Simulation summary

Within HSE, a defect pair of In at a substitutional site and P at a substitutional site in diamond-cubic germanium is found to have an E_b (energy released on pairing) for p-type limit, E_F = E_v of 0.70 eV, an E_b (energy released on pairing) for E_F = E_v + E_g/2 of 0.70 eV, an E_b (energy released on pairing) for n-type limit, E_F = E_c of 0.70 eV and an E_b (energy released on pairing) for neutral defects of 1.45 eV.
Within r²SCAN, the RhSSn(100) surface in P2_1/c (terminated by S over Rh) is found to have a work function Φ of 5.3 eV.
Within r²SCAN+U, the (011) surface of Co2(SeO3)F2 in Pnma (ending in O over Se, from the bulk band edges) is found to have an ionization energy of 6.7 eV.
Within r²SCAN with HSE06 band edges, interstitial As in chernovite (yttrium arsenate) is found to have a (2+/+) charge transition level above the VBM of 2.70 eV, a (2+/+) charge transition level below the CBM of 3.42 eV, a (+/0) charge transition level above the VBM of 3.79 eV, a (+/0) charge transition level below the CBM of 2.32 eV, a (0/−) charge transition level above the VBM of 4.73 eV and a (0/−) charge transition level below the CBM of 1.38 eV.
Within r²SCAN, a dilute W solute in hexagonal Mn3Sn (remark: it replaces Mn; with a chemical potential of 0.0 eV for the replaced atom) is found to have a heat of solution with respect to the pure elemental solute of 0.85 eV.
Within r²SCAN, a random alloy of In2Si0.7Ge1.3O7 in C2/m is found to have an average nearest-neighbor distance d(Si–O) of 1.63 angstrom and an average nearest-neighbor distance d(Ge–O) of 1.75 angstrom.
Within HSE, the (101) surface of RbGdTe4 in P4/nbm (ending in Te over Te and RbGd, from the bulk band edges) is found to have a conduction band minimum below the vacuum level of 3.2 eV.
Within r²SCAN with HSE06 band edges, a Ga-site vacancy in ordered Ga0.5Al1.5O3 in P-1 (remark: further charges may be stable) is found to have a (0/−) charge transition level above the VBM of 1.87 eV, a (0/−) charge transition level below the CBM of 3.89 eV, a (−/2−) charge transition level above the VBM of 2.30 eV, a (−/2−) charge transition level below the CBM of 3.46 eV, a (2−/3−) charge transition level above the VBM of 3.08 eV and a (2−/3−) charge transition level below the CBM of 2.68 eV.
The (100) surface of PbP7 in P21/c (ending in P over P and Pb, from the bulk band edges) was studied in HSE, where its conduction band minimum below the vacuum level equals 4.3 eV.
Within r²SCAN+U, a random alloy of Ni0.75Mn0.25O in Fm-3m is found to have an average nearest-neighbor distance d(Ni–O) of 2.11 angstrom and an average nearest-neighbor distance d(Mn–O) of 2.17 angstrom.
the ordered Mg0.25Cd0.75Te(100) surface in Amm2 (terminated by MgCdTe2 over Cd2Te2, from the bulk band edges) was studied in r²SCAN+rVV10, where its conduction band minimum below the vacuum level equals 4.1 eV.
Within r²SCAN, a neutral B-site vacancy in B4RhY in Pbam (4h position, fractional coordinates 0.11, 0.55, 0.5, under boron-rich conditions) is found to have a defect formation enthalpy ΔH_f of 1.1 eV.
A Cu dopant on a Ti site in rutile titanium dioxide was studied in HSE (remark: further charges may be stable), where its ZPL energy for electron capture by the -1 charge state equals 2.44 eV, its reorganisation energy λ for electron capture by a centre of charge -1 equals 0.80 eV, its mean phonon energy ħω for electron capture at q = -1 equals 81 meV, its Huang–Rhys factor S (lower bound, electron capture, q = -1) equals 9.9, its classical barrier for nonradiative electron capture in the -1 charge state equals 0.83 eV and its luminescence peak if a centre of charge -1 captures an electron radiatively equals 1.64 eV.
the PtTm2(100) surface in Pnma (terminated by Tm over Tm) was studied in r²SCAN, where its work function Φ equals 2.8 eV.
Within r²SCAN, a dilute O dopant on a B site in tricobalt boride in Pnma is found to have an enthalpy of solution at saturation of 3.66 eV, a misfit volume ΔV of 3.2 Å³ per solute atom and a magnetic moment m of the solute of 0.2 Bohr magnetons.
Within r²SCAN, the (010) surface of ZrAu3 in Pmmn (ending in half a plane of Au over ZrAu) is found to have a work function Φ of 4.6 eV.
A dilute Ca dopant on a W site in epsilon-Fe2N-type ditungsten carbide was studied in r²SCAN, where its enthalpy of solution at saturation equals 1.19 eV and its misfit volume ΔV equals 6.4 Å³ per solute atom.
the Co5Sn7(100) surface in I4mm (terminated by Co3Sn3 over 2 Sn) was studied in r²SCAN, where its work function Φ equals 4.4 eV.
the Ce2CrN3(001) surface in Immm (terminated by N over Ce) was studied in r²SCAN, where its mean tensile surface stress (τ_11 + τ_22)/2 equals 4.6 N/m.
Be diffusing interstitially in wurtzite aluminum nitride (+2 charge state) was studied in CCSD(T) embedded in RPA+ (remark: The lowest form's or the saddle's largest moves, in the smaller cell and then in HSE06, add up to over 0.8 Å, so HSE06's value is less sure; this method missed its lab check), where its ΔE_m for migration in the (0 0 1) plane equals 0.94 eV.
A Tb dopant on a Na site in NASICON NaO12P3Sn2 in R-3c was studied in r²SCAN with HSE06 band edges (remark: further charges may be stable; 4f levels left out), where its (2+/0) charge transition level above the VBM equals 3.08 eV and its (2+/0) charge transition level below the CBM equals 2.28 eV.
The (010) surface of Gd2Zn(SO4)2(TeO3)2 in P-1 (ending in O over O and OTe) was studied in r²SCAN, where its site-projected magnetic moment of the outermost Gd atoms equals 6.85 Bohr magnetons.
Within r²SCAN+rVV10 with HSE06 band edges, a Sn dopant on a Sb site in As3SbSe6 in P2_1/m (growth conditions giving the lowest defect formation energy) is found to have an E_form at the VBM (q = +1) of 0.80 eV, an E_form at the VBM (q = 0) of 0.67 eV and an E_form at the VBM (q = -1) of 0.67 eV.
the AgCuHgSe4Sn(110) surface in I-4 (terminated by Se over AgHg) was studied in r²SCAN+rVV10, where its work function Φ equals 5.5 eV.
Within r²SCAN+rVV10, the AsSe2(310) surface in C2/m (terminated by Se over Se and As, from the bulk band edges) is found to have an ionization energy of 5.3 eV.
A defect pair of a Sn dopant on a Ga site and a W dopant on an In site in IGZO in P2/m (long-range-ordered alloy) was studied in HSE (remark: Sn_Ga–W_In(+4) can rearrange into a lower defect; Sn_Ga–W_In(+4) may not be converged; shallow levels aren't counted), where its maximum stable defect charge q equals 4 e.
kesterite Ag2GeSe4Zn was studied in r²SCAN, where its formation energy relative to the convex hull equals 0.0 meV per atom, its atomization energy per atom equals 3.05 eV per atom and its ρ_calc equals 5.60 g/cc.
Interstitial O in Y2Si2O7 in P21/m was studied in r²SCAN with HSE06 band edges, where its number of unpaired spins in charge state +2 equals 0.00, its number of unpaired spins in charge state +1 equals 1, its number of unpaired spins in charge state 0 equals 0.00 and its number of unpaired spins in charge state -2 equals 0.00.
Pt diffusing interstitially in 3C-silicon carbide (+2 charge state) was studied in CCSD(T) embedded in RPA+ (remark: r2SCAN's value in the smaller cell, where this and the later corrections are taken, differs from the larger cell's by 0.27 eV; The region's orbitals weren't clearly set apart from the rest in both structures, so the two regions may not be alike; this method missed its lab check), where its energy barrier for migration in three dimensions equals 2.00 eV.
Within r²SCAN+rVV10, the BaSrZn3(010) surface in Cmcm (terminated by Ba over Zn) is found to have a surface relaxation Δz of the outer Ba atoms (relative to the slab center, outward positive) of 0.05 angstrom.
Co diffusing interstitially in garnet YAG (neutral, unpaired electrons: 1) was studied in CCSD(T) embedded in RPA+ (remark: The program warned of embedding_open_shell_cut; this method missed its lab check), where its energy barrier for migration in three dimensions equals 0.29 eV.
Within r²SCAN, a defect pair of a N dopant on an O site and a Zr dopant on an Al site in corundum (aluminum oxide) is found to have a relative energy of the most stable configuration found at 3.22 Å separation (q = 0, closest pair set to zero) of 0.27 eV, a relative energy of the most stable configuration found at 3.43 Å separation (q = 0, closest pair set to zero) of 0.29 eV, a relative energy of the most stable configuration found at 3.56 Å separation (q = 0, closest pair set to zero) of 0.57 eV, a relative energy of the most stable configuration found at 3.86 Å separation (q = 0, closest pair set to zero) of 0.59 eV, a relative energy of the most stable configuration found at 4.16 Å separation (q = 0, closest pair set to zero) of 0.63 eV and a relative energy of the most stable configuration found at 4.33 Å separation (q = 0, closest pair set to zero) of 0.61 eV.